According to transition-state theory on optB88-vdW//r2SCAN+rVV10, the reaction O-H* + Ru(C6H6)(chd) → O-Ru(C6H6)(chd·H)* (Ru(C6H6)(chd) = (benzene)(1,3-cyclohexadiene)ruthenium) on SiOCH, modeled as methylated amorphous SiO2 with 2.8 Si-CH3 and 1.4 OH per nm² (in-plane cell area 1.45 nm², pressure of the gas 10 Pa) (remark: r2SCAN+rVV10 missed its lab check on sticking probabilities; a lower path may exist; one patch of a glass that a learned potential made; the slab may have a lower form) has an Arrhenius activation energy of the reaction from the adsorbed state at 250 °C of 0.91 eV, a base-10 logarithm of the unimolecular rate constant from the adsorbed state in s⁻¹ at 250 °C of 2.9, a lg(k_rev/s⁻¹), T = 250 °C of 4.8 and a log₁₀ of the forward reaction rate per surface site (s⁻¹) at 250 °C, back reaction ignored of -2.9.